Computed values

We ran DFT (r2SCAN) on Y<sub>2</sub>RhAs<sub>2</sub> (P6<sub>3</sub>/mmc) and found that its L* is 64, its a* (CIELAB colour) is 4, its b* (CIELAB color) is -2 and its metric chroma C*<sub>ab</sub> is 5.